DFT results

- In4SbTe3 (space group I4/mmm, #139): r²SCAN+rVV10 V/N 29.0 Å3/atom
- V4Au2C3 (space group P-3m1, #164): r²SCAN calculated energy gap 0.00 eV
- Hf2Pd12Cu2I3 (space group P-4m2): r²SCAN+rVV10 E_f -0.38 eV/atom
- Lu2O3 (space group R-3c, #167): HSE E_f -3.63 eV/atom [experiment: Lu2O3 (cubic, Ia-3): formation enthalpy = -1878.2 kJ/mol (298 K)]
- YAlO3 (space group Pnma): HSE calculated energy gap 7.35 eV
- MgPt3 (space group P63/mmc), (10-10) surface: r²SCAN surface energy 1.62 J/m^2
- Hg2Tl7 (space group P-3m1, #164): r²SCAN+rVV10 shear modulus 6 GPa, elastic modulus 18 GPa
- AgCuZnGeS4(101) surface (space group I-4, #82): r²SCAN surface energy 0.48 J/m^2
- MgNi2Bi (space group Fm-3m, #225): r²SCAN shear modulus 30 GPa, elastic modulus 81 GPa
- TaW2Ga2B4 (space group Immm, #71): r²SCAN shear modulus 171 GPa, elastic modulus 423 GPa
- Ca7CuAl17Se32 (space group P1, #1): r²SCAN bulk modulus 36 GPa
- TaPd3(30-31) surface (space group P6_3/mmc, #194): r²SCAN surface energy 2.03 J/m^2
- BaIrAs2 (space group C2/m), (100) surface: r²SCAN workfunction 4.19 eV
- Ca2ZnGe2O7 (space group P-42_1m, #113): HSE calculated direct band gap 4.92 eV, calculated band gap with SOC 4.91 eV
- Ba3PdAu2Al9 (space group P4/nmm, #129): r²SCAN calculated energy gap 0.00 eV
- Cs4Te3Se (space group P2/m, #10): r²SCAN+rVV10 V/N 42.3 Å3/atom